| crystal | space group | system | theory | remark | net p spin on the atom (in its PAW sphere) [electrons] |
|---|---|---|---|---|---|
| hafnia | Pca2_1 | Hf-site Mg, charge -1, spin 1/2, about C1 symmetry, nucleus: O with 2 Hf at 1.99 to 2.07 Å and 1 Mg at 2.15 Å, 2.67 Å from the atom with the most spin | HSE06 | this charge is never the stable one; the electron may be partly the host's own | 0.032 |